First-principles data

r2SCAN on r2SCAN+rVV10 geometries predicts that a surface Cu atom (bonded to H and 8 Cu, and to Si of the adsorbate; 0.1 Å above the adsorbate-free surface's top heavy atom; one of 3 alike) beside reacted SiH3(NiPr2) (split into C6H16NSi (on Cu) and H (on Cu)) on clean (100) surface of copper (0.99 nm⁻² coverage) (remark: other products may be lower) has a Bader charge of Cu (ground state) of 0.06 e, a Bader charge of Cu (with the core hole, counting its charge) of 0.56 e and a range of the initial-state Cu 2p3/2 shifts over the like atoms (highest less lowest) of 0.30 eV.